First-principles data

r2SCAN predicts that Ni (space group Fm-3m) has an average DOS within approximately ±0.2 eV of the Fermi level of 1.248 states/eV per atom, a mean Fermi velocity ⟨vF⟩ of 3.519 10⁵ m/s, a spin polarization near the Fermi level of -77.07 %, a shear modulus (VRH average) of 109.2 GPa, an E_Hill of 280.8 GPa and an elastic constant C11 of 311.7 GPa. In the lab, Ni (Fm-3m) shows a shear modulus of 76 GPa (electroformed), a Young's modulus of 207 GPa (fcc, average) and a C11 of 250 GPa (rounded values).
LDA predicts that GeSi2O6 (space group C222) (-1.5% biaxial strain in the (001) plane) has a computed band-gap energy of 4.33 eV.
PBE predicts that SiNb2N3 (space group P-3m1) (-3.6% biaxial strain in the (0001) plane) has a unit-cell edge length a of 2.757 Å, a lattice parameter c of 16.91 Å, a theoretical density of 7.634 g/cc, a mean nearest-neighbor separation of 2.039 Å, a shortest N–neighbor distance in the first coordination shell of 1.882 Å and a d_max from N to its first coordination shell of 2.195 Å.
revPBE+D3(BJ) predicts that SrSbSe2F (space group P4/nmm) (+1.2% biaxial strain in the (001) plane) has an atomic volume of 23.9 Å³ per atom.